Computed values

Q: What does r2SCAN give for interstitial carbon in alpha-Al₂O₃ (charge +4, atom: Al with 5 O at 1.70 to 2.01 Å and 1 C at 2.18 Å, 2.2 Å from the defect) (remark: metastable, as the same atoms form a lower defect)?
A: The Bader charge of Al (ground state) is 2.49 e and the change in the Bader charge of Al (from the perfect crystal) is -0.02 e.

Task: estimate the r2SCAN result for a defect pair of a vacant nitrogen site and a magnesium-on-aluminum substitution in AlN (charge +2, atom: Al with 4 N at 1.83 to 2.20 Å and 1 Al at 2.63 Å, 2.6 Å from the defect).
Answer: Bader charge of Al (ground state) 2.37 e and change in the Bader charge of Al (from the perfect crystal) -0.03 e